First-principles data

We ran DFT-r2SCAN on BiReO4(OH)2 in P1, no. 1 and found that its volume per atom is 12 A^3/atom. We ran r2SCAN+rVV10 on Tl3SmSb2Se6 in C2/m, no. 12 and found that its volume per atom is 29 A^3/atom. We ran DFT-r2SCAN on Cs2Cu(SeO4)2 in P-1, no. 2 and found that its volume per atom is 21 A^3/atom. When Ba2Rh2Ge in C2/c, no. 15 is calculated with DFT-r2SCAN, the volume per atom is 25 A^3/atom. We ran r2SCAN+rVV10 on CsZn2InCl8 in R-3, no. 148 and found that its volume per atom is 26 A^3/atom. When AgV2(P2O7)2 in P-1, no. 2 is calculated with r2SCAN+U, the volume per atom is 12 A^3/atom. We ran DFT-r2SCAN on Nb4C3 in R3m, no. 160 and found that its volume per atom is 12 A^3/atom. We ran DFT-r2SCAN on Heusler Ni2ZrAl and found that its volume per atom is 14 A^3/atom.